HISS predicts that N on As's site with added H near the interface of Al2O3 on As-terminated In0.5Ga0.5As(001) (3.8 Å into the In0.5Ga0.5As from interface 1, the upper As-terminated (001) face of In0.5Ga0.5As against Al2O3) (remark: one site in one model; a metastable level in HSE06; includes a wider rearrangement of the stack; the same calculation in HSE06 missed its lab check) has a transition level above valence band of In0.5Ga0.5As (0/-1) of 0.82 eV.